Formula, Symmetry, System, Method, Remark, Result, experimental value
MnIr2, Cm, (10-1) surface, DFT (r2SCAN), -, surface energy γ 2.45 J/m2, -
Y2Th, R-3m, -, DFT (r2SCAN), -, formation energy from the elements 0.01 eV atom⁻¹, -
cubic Ti2Ir6B (titanium iridium boride), "Fm-3m, No. 225", -, DFT (r2SCAN), -, volume 13.7 Å³/atom, -
orthorhombic Sr2AgCoN2 (strontium silver cobalt nitride), "Pmmm, No. 47", -, DFT (r2SCAN), -, calculated electronic band gap 0.55 eV, -
monoclinic Y3SnSe2 (yttrium tin selenide), "C2/c, No. 15", -, DFT (r2SCAN), -, formation energy from the elements -1.68 eV atom⁻¹, -
monoclinic CrFe2As6 (chromium iron arsenide), "P2/m, No. 10", -, DFT (r2SCAN), -, magnetic moment per atom 0.00 Bohr magnetons per atom, -
CaHf4O9, C2/m, -, DFT (r2SCAN), -, ρ 8.72 g/cm^3; energy relative to competing phases 120 meV per atom; cohesive energy Ec 7.42 eV atom⁻¹, -
monoclinic Ca6OS5, "C2/m, No. 12", -, hybrid DFT (HSE06), -, magnetic moment per atom 0.00 Bohr magnetons per atom, -
tetragonal Ta2CN, "P4/mmm, No. 123", -, G0W0 from r²SCAN, -, G0W0 electron lifetime at 2 eV 8.6 fs; electron inelastic mean free path λ at 2 eV in the G0W0 approximation 5.6 nm; electron inelastic mean free path λ at 5 eV in the G0W0 approximation 1.8 nm; hot-hole lifetime at 2 eV (G0W0) 8.6 fs; G0W0 hole inelastic mean free path at 2 eV 7.5 nm, -
(110) orthorhombic La-Ru-Cd compound La11Ru4Cd9 surface, "Cmmm, No. 65", -, DFT (r2SCAN), -, surface energy γ 0.77 J/m2, -
orthorhombic Ca2ZrO4 (calcium zirconium oxide), "Pbca, No. 61", temperature: 300, Boltzmann equation in r²SCAN, -, "avg. lattice thermal conductivity (LTC) at 300 K with the r2SCAN meta-GGA 4.76 W/mK; smallest eigenvalue of the κL tensor at 300 K (r2SCAN-BTE) 4.51 W/mK; r2SCAN Boltzmann-transport lattice thermal conductivity anisotropy (highest/lowest direction) at 300 K 1.16; mean ratio of phonon line width to phonon frequency at 300 K (DFT-BTE, r2SCAN) 2.18 %; ratio of coherence conductivity κc to total lattice thermal conductivity κL at 300 K (BTE with the r2SCAN functional) 14.29 %", -
trigonal ZnAlON, "P3m1, No. 156", temperature: 300, DFT (r2SCAN), -, "c-axis phonon thermal conductivity κph at T = 300 K (Boltzmann transport equation, r²SCAN meta-GGA) 44.72 W/mK", -
cubic GdCu6O8I, "Fm-3m, No. 225", -, r²SCAN+U, "without scattering by electrons or spins; metallic, and in good metals electrons carry most of the heat; the lattice part leaves out scattering by electrons, so may be too high", "BTE-calculated LTC along the a axis at 300 K using r2SCAN+U 11.24 W/mK; lattice thermal conductivity along the b axis at 300 K (BTE, r2SCAN+U) 11.24 W/mK; lattice thermal conductivity along the c axis at 300 K (BTE, r2SCAN+U) 11.24 W/mK; largest eigenvalue of κ_lat (r2SCAN+U, phonon BTE, T = 300 K) 11.24 W/mK; κl,avg (300 K, isotopically pure, BTE, r²SCAN+U) 11.39 W/mK", -
Cd3BeTe4, P-43m, -, r²SCAN0, -, static dielectric constant ε0 9.5, -
LaCoSi3, I4mm, "(101) surface, no spin", DFT (r2SCAN), -, surface energy γ 1.43 J/m2, -
lanarkite (monobasic lead sulfate), -, -, DFT (r2SCAN), -, ρ 6.95 g/cm^3; energy relative to competing phases -13 meV per atom; cohesive energy Ec 4.37 eV atom⁻¹, "density = 6.92 g/cm³ (lanarkite, single crystal, flotation)"